Computed values

SrHfBi₂Sb₄ (P4/mmm), +3% equibiaxial strain in (001); r2SCAN meta-GGA; calculated E_gap: 0.0 eV